Computed values

crystal, symmetry, case, method, lattice parameter a [Å], unit cell dimension b [Å], c-axis length [Å], ρ_calc [g/cc], average nearest-neighbor distance ⟨dNN⟩ [Å], shortest center-to-vertex distance in the Ta coordination polyhedron [Å]
Ta₂VC₃, Immm, +1.5% (100) biaxial strain, LDA, 3.030, 4.397, 9.286, 12.05, 2.144, 2.155